{"compound": "clean β-Si3N4(0001) surface", "system": "surface N atom (bonded to H and 2 Si; 0.3 Å below the adsorbate-free surface's top heavy atom) beside reacted HBr (split into Br (on Si) and H (on N)), coverage 0.67 per nm²", "method": "PBEsol ΔSCF on r²SCAN+rVV10 geometries", "remark": "its lab check passed, but had no case like this; the surface is metastable, as it has a lower form; other products may be lower", "N 1s binding energy (referenced to the vacuum level of the adsorbate-free surface, calibrated to one measured line) [eV]": 403.60, "N 1s binding energy shift relative to the substrate peak [eV]": 0.79}